With ωB97X-D3(BJ), we obtain for the reactant complex of the gas-phase reaction Hf(MeCp)2(CH3)2 + HOSiH2OSiH2OH → Hf(OSiH2OSiH2OH)(MeCp)(CH3)2 + MeCpH (singlet; second reactant: a molecular model of a pair of neighbouring silanols; surface modeled: silica; MeCpH: 1-methylcyclopentadiene) a d(Hf–C) for the bond broken by the reaction of 2.48 Å, a Mayer bond order (MBO) of the Hf–C bond cleaved during the reaction of 1.54, a d(H–O) for the bond broken by the reaction of 0.97 Å, a Mayer bond order (MBO) of the H–O bond cleaved during the reaction of 0.91, a Hf–O distance (bond formed in the reaction) of 5.34 Å and a Mayer bond order of the new Hf–O bond made by the reaction of 0.00. With ωB97X-D3(BJ), we obtain for the reactant complex of the gas-phase reaction HfCpCl3 + Si(OCH3)(OSiH3)3 → Hf(CH3O)Cl3 + Si(OSiH3)3(cyclo[CHCHCHCHCH]) (singlet; second reactant: a molecular model of a methoxy group; surface modeled: silica) a d(Hf–C) for the bond broken by the reaction of 2.46 Å, a Mayer bond order (MBO) of the Hf–C bond cleaved during the reaction of 1.92, a d(Si–O) for the bond broken by the reaction of 1.67 Å, a Mayer bond order (MBO) of the Si–O bond cleaved during the reaction of 0.97, a Hf–O distance (bond formed in the reaction) of 2.31 Å and a Mayer bond order of the new Hf–O bond made by the reaction of 0.28. Calculations on the gas-phase reaction Hf(CH3O)3Cp + SiH(NH2)3 → HfH(CH3O)3 + Si(NH2)3(cyclo[CHCHCHCHCH]) (second reactant: a molecular model of a hydride on nitride; surface modeled: silicon nitride) with ωB97X-D3(BJ) yield a length of the reacting Hf–C bond in the first reactant of 2.51 Å, a Mayer bond order of the first reactant's reacting hafnium–carbon bond of 1.56, a Hirshfeld charge of Hf in the first reactant of 0.73 e, a R_Si–H (reacting bond in reactant 2) of 1.49 Å, a Mayer bond index for the Si-H bond that reacts in the second reactant of 0.95 and a Hirshfeld charge on Si in the second reactant of 0.42 e. Calculations on the gas-phase reaction Hf(CH3)2Cp2 + Si(O)(OSiH3)2 → Hf(OSi(OSiH3)2(cyclo[CHCHCHCHCH]))(CH3)2Cp (second reactant: a molecular model of a silanone, which is an Si=O; surface modeled: silica) with ωB97X-D3(BJ) yield a length of the reacting Hf–C bond in the first reactant of 2.50 Å, a Mayer bond order of the first reactant's reacting hafnium–carbon bond of 1.67 and a Hirshfeld charge of Hf in the first reactant of 0.53 e. Calculations on the reactant complex of the gas-phase reaction Hf(CH3)2Cp2 + SiF(OH)(OSiH3)2 → Hf(OSiF(OSiH3)2)(CH3)Cp2 + CH4 (singlet; second reactant: a molecular model of a silanol beside a fluoride; surface modeled: silica) with ωB97X-D3(BJ) yield a d(Hf–C) for the bond broken by the reaction of 2.28 Å, a Mayer bond order (MBO) of the Hf–C bond cleaved during the reaction of 0.99, a d(H–O) for the bond broken by the reaction of 0.97 Å, a Mayer bond order (MBO) of the H–O bond cleaved during the reaction of 0.86, a Hf–O distance (bond formed in the reaction) of 3.93 Å and a Mayer bond order of the new Hf–O bond made by the reaction of 0.03. With ωB97X-D3(BJ), we obtain for the reactant complex of the gas-phase reaction Hf(CH3)2Cp2 + Si(OH)(OSiH3)3 → Hf(OSi(OSiH3)3)(CH3)Cp2 + CH4 (singlet; second reactant: a molecular model of a lone silanol; surface modeled: silica) a d(Hf–C) for the bond broken by the reaction of 2.28 Å, a Mayer bond order (MBO) of the Hf–C bond cleaved during the reaction of 0.99, a d(H–O) for the bond broken by the reaction of 0.97 Å, a Mayer bond order (MBO) of the H–O bond cleaved during the reaction of 0.86, a Hf–O distance (bond formed in the reaction) of 4.02 Å and a Mayer bond order of the new Hf–O bond made by the reaction of 0.02. With ωB97X-D3(BJ), we obtain for the transition state of the gas-phase reaction Hf(MeCp)2(CH3)2 + B(OH)(OSiH3)2 → Hf(OB(OSiH3)2)(MeCp)(CH3)2 + MeCpH (singlet path; second reactant: a molecular model of boron's hydroxyl; surface modeled: silica; MeCpH: 1-methylcyclopentadiene) a bond-breaking Hf···C distance of 2.63 Å, a Mayer bond index of the breaking Hf···C bond of 0.69, a bond-breaking H···O distance of 1.25 Å, a Mayer bond index of the breaking H···O bond of 0.30, a Hf-O distance (forming bond) of 2.18 Å and a MBO(Hf···O) for the bond being formed of 0.43. With ωB97X-D3(BJ), we obtain for the gas-phase reaction Hf(CH3O)(MeCp)2(CH3) + cyclo[CH2SiH2CH2SiH2] → Hf(CH2SiH2CH2SiH2CH3)(CH3O)(MeCp)2 (second reactant: a molecular model of a carbosilane ring of two Si; surface modeled: a low-k organosilicate) a Hf–C distance in the product (broken bond) of 6.09 Å, a Mayer's bond order for the ruptured hafnium-carbon bond in the reaction product of 0.00, an interatomic distance R(Hf-C) of the newly created bond in the product of 2.27 Å, a MBO(Hf–C) for the new bond in the product of 0.93, an interatomic distance R(Si-C) of the newly created bond in the product of 1.87 Å and a MBO(Si–C) for the new bond in the product of 1.11. Calculations on gaseous Hf(CH2SiMe3)Cl3⁻ (doublet, anion of: trichloro(trimethylsilylmethyl)hafnium) with ωB97X-D3(BJ) yield a distance from the hafnium centre to a ligand carbon atom of 2.250 Å, a distance from the hafnium centre to a ligand chlorine atom of 2.428 Å, a minimum bond angle θ(C–Hf–Cl) of 94 degrees, a max. bond angle C-Hf-Cl of 131 degrees, a narrowest Cl–Hf–Cl angle of 98 degrees and a largest Cl–Hf–Cl bond angle of 148 degrees. Calculations on the reactant complex of the gas-phase reaction Hf(CH3)2Cp2 + Si(OH)(CH3)(OSiH3)2 → Hf(OSi(CH3)(OSiH3)2)(CH3)2Cp + CpH (singlet; second reactant: a molecular model of a silanol beside a methyl; surface modeled: a low-k organosilicate) with ωB97X-D3(BJ) yield a d(Hf–C) for the bond broken by the reaction of 2.49 Å, a Mayer bond order (MBO) of the Hf–C bond cleaved during the reaction of 1.77, a d(H–O) for the bond broken by the reaction of 0.97 Å, a Mayer bond order (MBO) of the H–O bond cleaved during the reaction of 0.86, a Hf–O distance (bond formed in the reaction) of 3.69 Å and a Mayer bond order of the new Hf–O bond made by the reaction of 0.06. Calculations on the transition state of the gas-phase reaction HfCpCl3 + SiH(OSiH3)3 → Hf(Si(OSiH3)3)Cl3 + CpH (singlet path; second reactant: a molecular model of a hydride; surface modeled: silica) with ωB97X-D3(BJ) (remark: another of the model's groups binds in the highest saddle, which may lie too low) yield a bond-breaking Hf···C distance of 2.63 Å, a Mayer bond index of the breaking Hf···C bond of 0.95, a bond-breaking H···Si distance of 2.61 Å, a Mayer bond index of the breaking H···Si bond of 0.00, a Hf-Si distance (forming bond) of 2.71 Å and a MBO(Hf···Si) for the bond being formed of 0.96. Calculations on the transition state of the gas-phase reaction Hf(CH3)2Cp2 + B(OH)(OSiH3)2 → Hf(OB(OSiH3)2)(CH3)Cp2 + CH4 (singlet path; second reactant: a molecular model of boron's hydroxyl; surface modeled: silica) with ωB97X-D3(BJ) yield a bond-breaking Hf···C distance of 2.51 Å, a Mayer bond index of the breaking Hf···C bond of 0.71, a bond-breaking H···O distance of 1.11 Å, a Mayer bond index of the breaking H···O bond of 0.52, a Hf-O distance (forming bond) of 2.37 Å and a MBO(Hf···O) for the bond being formed of 0.29. Calculations on gaseous Hf(iBu)(OMe)3 with PBE0-D3(BJ) yield a Hf-C bond length (central atom to ligand) of 2.235 Å, a Hf-O bond length (central atom to ligand) of 1.909 Å, an intrinsic atomic orbital partial charge on the central hafnium of 1.51 e and a central-atom Hf charge from Bader charge analysis of 2.56 e. Calculations on the transition state of the gas-phase reaction Hf(MeCp)2(CH3)2 + HOSiH2OSiH2OH → Hf(OSiH2OSiH2OH)(MeCp)(CH3)2 + MeCpH (singlet path; second reactant: a molecular model of a pair of neighbouring silanols; surface modeled: silica; MeCpH: 1-methylcyclopentadiene) with ωB97X-D3(BJ) (remark: another of the model's groups binds in the highest saddle, which may lie too low) yield a bond-breaking Hf···C distance of 3.32 Å, a Mayer bond index of the breaking Hf···C bond of 0.30, a bond-breaking H···O distance of 1.17 Å, a Mayer bond index of the breaking H···O bond of 0.41, a Hf-O distance (forming bond) of 2.19 Å and a MBO(Hf···O) for the bond being formed of 0.50. Calculations on the product complex of the gas-phase reaction HfCp2Cl2 + SiF(OH)(OSiH3)2 → Hf(OSiF(OSiH3)2)CpCl2 + CpH (singlet; second reactant: a molecular model of a silanol beside a fluoride; surface modeled: silica) with ωB97X-D3(BJ) yield a d(Hf–C) for the bond broken by the reaction of 3.91 Å, a Mayer bond order (MBO) of the Hf–C bond cleaved during the reaction of 0.03, a d(H–O) for the bond broken by the reaction of 4.60 Å, a Mayer bond order (MBO) of the H–O bond cleaved during the reaction of 0.00, a Hf–O distance (bond formed in the reaction) of 1.94 Å and a Mayer bond order of the new Hf–O bond made by the reaction of 0.97.